We ran DFT-r2SCAN on Cl substituting for Si at the coincidence interface of B20 CoSi(001) with TiN(001) (substituting for Si 0.8 Å from the interface plane, one solute atom per 0.77 nm², matched at 4:9 surface cells, rotated by 0°, TiN strained by -2.4% and -2.4%) (remark: not checked against measurements; an idealized interface, with no sites tried inside the TiN; r2SCAN probably overstates its magnetism; the host has moments that may be an artifact; the interface was relaxed in a higher electronic state) and found that its bulk-to-segregation-site energy difference for the solute, substitutional in bulk CoSi as reference (negative = exothermic segregation) is -3.22 eV. When P on Si sites at the coincidence-matched interface of Ta-terminated WC-type TaN(0001) with B20 CoSi(001) (substituting on the most open Si site, one solute atom per 1.54 nm², matched at 8:21 surface cells, rotated by 0°, TaN strained by -0.5% and -1.5%) is calculated with DFT-r2SCAN (remark: not checked against measurements; an idealized interface, with no sites tried inside the TaN; r2SCAN probably overstates its magnetism; the host has moments that may be an artifact; the interface was relaxed in a higher electronic state), the bulk-to-segregation-site energy difference for the solute, substitutional in bulk CoSi as reference (negative = exothermic segregation) is -0.30 eV. We ran DFT-PBEsol on S_Co at the CSL interface between B20-type CoSi(001) and bcc Ta(110) (one solute atom per 1.15 nm², matched at 6:15 surface cells, rotated by 1°, Ta strained by 2.7% and -3.2%) (remark: not checked against measurements; an idealized interface, with no sites tried inside the Ta; a lower, rearranged form isn't counted; the interface was relaxed in a higher electronic state; the solute relaxes over 1 Å off that site) and found that its min E_seg vs. substitutional solute in bulk CoSi (E_seg < 0: segregation favored) is -4.18 eV.